Computed values

1. AlZnON (Pca21, #29), 300 K: r2SCAN frequency below which heat is carried in 100 nm grains (50%) 163 cm-1, frequency below which heat is carried in 100 nm grains (90%) 339 cm-1
2. Li4NCl (R-3m, #166): r2SCAN energy above hull 0.0 meV/atom, cohesive energy 3.07 eV/atom, density 1.71 g/cm³
3. PbAgCs2F6 (Fm-3m, #225): r2SCAN mean phonon frequency (Cs) 57 cm-1, mean phonon frequency (Ag) 126 cm-1, mean phonon frequency (Pb) 101 cm-1, mean phonon frequency (F) 171 cm-1
4. SnKAs (P63mc, #186): r2SCAN and r2SCAN+rVV10 highest polar longitudinal frequency 219 cm-1
5. GaIr2Ta2Sb (I-42d, #122), 600 K: r2SCAN lattice thermal conductivity within one 100 nm grain (a) 6.3 W/(m K), lattice thermal conductivity within one 100 nm grain (b) 6.3 W/(m K), lattice thermal conductivity within one 100 nm grain (c) 5.7 W/(m K)
6. MnCoNiF6 (P42nm, #102), 300 K: r2SCAN+U lattice thermal conductivity within one 100 nm grain (a) 5.3 W/(m K), lattice thermal conductivity within one 100 nm grain (b) 5.3 W/(m K), lattice thermal conductivity within one 100 nm grain (c) 7.0 W/(m K)
7. IrScSr3O6 (R-3c, #167), 300 K: r2SCAN median free path (heat carriers) 25 nm, median speed (heat carriers) 3.0 km/s, median lifetime (heat carriers) 7.7 ps
8. WSe2 (P-6m2, #187): r2SCAN+rVV10 and r2SCAN strongest Raman line 253 cm-1, strongest Raman line percent of area 63, strongest Raman line efficiency 1200 ×10⁻⁹ per cm per sr, total Raman efficiency 2000 ×10⁻⁹ per cm per sr, mean electronic permittivity 10.23
9. AlInTe2 (I4/mcm, #140): r2SCAN+rVV10 volume 30 Å³/atom
10. double perovskite YbSr2SbO6, 300 K: r2SCAN cubic forces at classical thermal displacements percent of harmonic 14, four phonon percent of heat carrying phonons scattering 9, tunnelling percent of conductivity 11
11. Ti4Sr3BaO12 (P4/mmm, #123), holes: r2SCAN+SOC Seebeck coefficient at 600 K (doping 1e+18 per cm³) 800 μV/K, Seebeck coefficient at 600 K (doping 1e+19 per cm³) 602 μV/K, Seebeck coefficient at 600 K (doping 1e+20 per cm³) 404 μV/K, Seebeck coefficient at 600 K (doping 1e+21 per cm³) 211 μV/K
12. AlAgGeTe4 (I-4, #82), 600 K: r2SCAN+rVV10 frequency below which heat is carried in 100 nm grains (50%) 31 cm-1, frequency below which heat is carried in 100 nm grains (90%) 59 cm-1
13. CuInTeS (Cc), holes: r2SCAN+SOC (remark: The undoped crystal's own electrons and holes change the coefficient by 10 μV/K or more up to 10¹⁸ per cm³ at 600 K and up to 10¹⁹ at 900 K, and the second set's often at heavier doping and lower temperature too. Those values, of which some even have their sign reversed, hang on the gap, and on giving electrons and holes the same relaxation time. r2SCAN usually makes a gap too narrow. HSE06 gives these bands a gap of 1.00 eV) Seebeck coefficient at 600 K (doping 1e+18 per cm³) 314 μV/K, Seebeck coefficient at 600 K (doping 1e+19 per cm³) 439 μV/K, Seebeck coefficient at 600 K (doping 1e+20 per cm³) 259 μV/K, Seebeck coefficient at 600 K (doping 1e+21 per cm³) 117 μV/K
14. Al3O3(PO4) (R3m), at 600 K: r2SCAN frequency below which heat is carried in 100 nm grains (50%) 125 cm-1, frequency below which heat is carried in 100 nm grains (90%) 434 cm-1
15. RhFeTeO6 (P42nm, #102): r2SCAN+U energy above hull 0.0 meV/atom, density 6.49 g/cm³, formation energy with spin-orbit coupling -1.299 eV/atom
16. Ni3Sr4O9 (P321, #150): r2SCAN+U and HSE06 highest polar longitudinal frequency 683 cm-1